DFT results

| crystal | space group | theory | formation energy [eV per atom] |
|---|---|---|---|
| hexagonal Nb2MnB6 | P6/mmm, No. 191 | r2SCAN meta-GGA | -0.60 |